{"formula": "trigonal S2SnTe2Ti", "sg": "P3m1, no. 156", "xc": "r2SCAN+D3(BJ)", "lattice constant a [Å]": 3.732, "lattice constant c [Å]": 12.77}
{"formula": "trigonal NiSeTe", "sg": "P3m1, no. 156", "case": "Fe-for-Ni substitution (Fe_Ni), on 1 of 9 sublattice sites", "xc": "r2SCAN+rVV10", "lattice constant a [Å]": 3.709, "lattice constant c [Å]": 5.115, "mean distance from the doped site to its 6 nearest neighbours [Å]": 2.535, "change in volume per atom [%]": 1.173}
{"formula": "monoclinic Se4SnZr", "sg": "P2/m, no. 10", "xc": "PBE+D3(BJ)", "lattice constant a [Å]": 5.964, "lattice constant b [Å]": 3.767, "lattice constant c [Å]": 6.692, "density [g/cm³]": 5.812, "mean distance to the nearest neighbour [Å]": 2.694, "β of the conventional cell [°]": 92.17}
{"formula": "cubic Mg4N4Zr", "sg": "P-43m, no. 215", "xc": "PBE", "lattice constant a [Å]": 4.941}
{"formula": "rhombohedral Al2AsSb", "sg": "R3m, no. 160", "case": "Sn-for-Sb substitution (Sn_Sb), on 1 of 7 sublattice sites", "xc": "PBEsol", "lattice constant a [Å]": 4.166, "lattice constant c [Å]": 20.77, "mean distance from the doped site to its 4 nearest neighbours [Å]": 2.605, "change in volume per atom [%]": -0.143}
{"formula": "trigonal C3N3Nb4Ta2", "sg": "P3m1, no. 156", "case": "Si-for-C substitution (Si_C) (site 3 of 3), 16.7% Si doping", "xc": "PBE", "lattice constant a [Å]": 3.031, "lattice constant c [Å]": 17.25, "mean distance from the doped site to its 6 nearest neighbours [Å]": 2.786, "change in volume per atom [%]": 4.166}
{"formula": "GeNiPtSi", "case": "(110) surface slab, thickness ≈ 7 Å, indexed as {110} in the underlying tetragonal cell", "xc": "PBEsol", "lattice constant a [Å]": 4.737, "lattice constant b [Å]": 4.879, "mean distance to the nearest neighbour [Å]": 2.366, "height between the outermost atoms [Å]": 4.996}
{"formula": "PtNiSi2", "sg": "Pmn21", "case": "under -3.6% of biaxial strain in the (010) plane (on the ordered crystal's own axes)", "xc": "PBE", "lattice constant a [Å]": 3.395, "lattice constant b [Å]": 5.623, "lattice constant c [Å]": 5.627}
{"formula": "trigonal MoSe3TeW", "sg": "P3m1, no. 156", "case": "S-for-Se substitution (S_Se) (site 1 of 3), on 1 of 12 sublattice sites", "xc": "PBE+D3(BJ)", "lattice constant a [Å]": 3.322, "lattice constant c [Å]": 12.99, "mean distance from the doped site to its 3 nearest neighbours [Å]": 2.421, "change in volume per atom [%]": -0.689}
{"formula": "orthorhombic MnPd2", "sg": "Pnma, no. 62", "xc": "PBEsol", "lattice constant a [Å]": 5.399, "lattice constant b [Å]": 3.930, "lattice constant c [Å]": 8.039}
{"formula": "orthorhombic S2WZr", "sg": "Pmm2, no. 25", "case": "Se-for-S substitution (Se_S) (next to 4 W and 2 Zr), 6.25% Se doping", "xc": "PBE", "lattice constant a [Å]": 3.312, "lattice constant b [Å]": 3.394, "lattice constant c [Å]": 5.785, "mean distance from the doped site to its 6 nearest neighbours [Å]": 2.680, "change in volume per atom [%]": 1.234}
{"formula": "monoclinic As6Ga5In", "sg": "Cm, no. 8", "xc": "PBEsol", "lattice constant a [Å]": 7.046, "lattice constant b [Å]": 12.21, "lattice constant c [Å]": 7.046, "density [g/cm³]": 5.306, "mean distance to the nearest neighbour [Å]": 2.472, "β of the conventional cell [°]": 109.5}